DFT results

[PBEsol on r2SCAN geometries] AlAs (F-43m), recoiling Al atom, bonded to 4 As, 144-atom cell at 0 K, kicked about 3° off [-1-1-1], 68° from pointing at a bonded neighbour, on a line that passes 2.1 Å from the As atom 4.2 Å ahead, one trajectory after a recoil of 9.09 eV (remark: not checked against measurements): potential energy over the perfect crystal's (at the trajectory's highest frame) = 6.70 eV
[r2SCAN molecular dynamics] Sb2Te3, struck Te lattice atom, tetradymite-type (R-3m), 3-fold Sb coordination of the PKA, 140 atoms, 0 K, r2SCAN+rVV10 lattice constants, PKA launched ~3° from the bond vector to one neighbour, 3° from the nearest PKA→neighbour bond vector, polar angle 53° from c, passing 0.2 Å from the Sb atom 3.0 Å along its path, one run with E_PKA = 35.7 eV: potential energy over the perfect crystal's (at 77.41 fs) = 14.59 eV, potential energy over the perfect crystal's (at 116.74 fs) = 8.15 eV, potential energy over the perfect crystal's (at 174.71 fs) = 13.11 eV, potential energy over the perfect crystal's (at 260.64 fs) = 16.68 eV, potential energy over the perfect crystal's (at 394.69 fs) = 15.37 eV, potential energy over the perfect crystal's (at 589.69 fs) = 13.90 eV